Formula; Symmetry; Functional; G [GPa]; Young modulus [GPa]
MgAl4HfN6; Cm; r2SCAN; 94; 241